| Crystal | Space group | Functional | Result |
|---|---|---|---|
| CaAgSe2 | P4/mmm, no. 123 | r²SCAN | nearest-neighbour Ag–Se distance 2.86 Å; nearest-neighbour Ca–Se distance 2.86 Å |
| Y4GaCBi | Cmcm, no. 63 | r²SCAN | nearest-neighbour Y–C distance 2.39 Å; nearest-neighbour Y–Ga distance 3.11 Å; nearest-neighbour Y–Bi distance 3.14 Å |
| Mo5CoRh6 | Immm, no. 71 | r²SCAN | nearest-neighbour Mo–Rh distance 2.67 Å; nearest-neighbour Co–Rh distance 2.68 Å; Mo–Mo nearest-neighbor distance 2.71 Å |
| Ag4BrClF2 | Pmmn, no. 59 | r²SCAN | nearest-neighbour Ag–F distance 2.22 Å; nearest-neighbour Ag–Cl distance 2.51 Å; nearest-neighbour Ag–Br distance 2.69 Å |
| TaIr4Al3 | P4/mmm, no. 123 | r²SCAN | nearest-neighbour Ir–Al distance 2.57 Å; nearest-neighbour Ta–Ir distance 2.82 Å |
| LaYNi | P21/m | r²SCAN | nearest-neighbour La–Ni distance 2.74 Å; nearest-neighbour Y–Ni distance 2.86 Å |
| ordered SrAu2Ge1.5Si0.5 | P-4m2, no. 115 | r²SCAN | nearest-neighbour Au–Ge distance 2.57 Å; nearest-neighbour Au–Si distance 2.59 Å; nearest-neighbour Sr–Ge distance 3.39 Å |
| Zr4CuC2 | Cmcm, no. 63 | r²SCAN | nearest-neighbour Zr–C distance 2.29 Å; nearest-neighbour Zr–Cu distance 2.63 Å |
| Sc6SbSe5 | C2/m, no. 12 | r²SCAN | nearest-neighbour Sc–Se distance 2.69 Å; nearest-neighbour Sc–Sb distance 2.85 Å |
| C12H19N5O2 | P-1, no. 2 | r2SCAN+rVV10 | nearest-neighbour H–N distance 1.03 Å; nearest-neighbour C–H distance 1.09 Å; nearest-neighbour C–O distance 1.26 Å; nearest-neighbour C–N distance 1.31 Å |
| Cr3Co2Ga2 | R3m | r²SCAN | Cr–Cr nearest-neighbor distance 2.47 Å; nearest-neighbour Co–Ga distance 2.48 Å; nearest-neighbour Cr–Co distance 2.49 Å |
| BaEuH2Br2 | P4mm, no. 99 | r²SCAN | nearest-neighbour Eu–H distance 2.54 Å; nearest-neighbour Ba–H distance 2.64 Å; nearest-neighbour H–Br distance 3.22 Å; nearest-neighbour Eu–Br distance 3.26 Å |
| ZrAg9 | C2/m, no. 12 | r²SCAN | Ag–Ag nearest-neighbor distance 2.88 Å; nearest-neighbour Zr–Ag distance 2.91 Å |
| Au8Zn2Ge | Cm, no. 8 | r²SCAN | nearest-neighbour Au–Ge distance 2.62 Å; nearest-neighbour Au–Zn distance 2.66 Å |
| TiMoGe4 | C2/m | r²SCAN | nearest-neighbour Mo–Ge distance 2.70 Å; Ge–Ge nearest-neighbor distance 2.71 Å; nearest-neighbour Ti–Ge distance 2.73 Å |
| Ba2Pa(SH)S4 | Cmc21, no. 36 | r2SCAN+rVV10 | nearest-neighbour H–S distance 1.35 Å; nearest-neighbour Pa–S distance 2.47 Å; nearest-neighbour Ba–S distance 3.09 Å |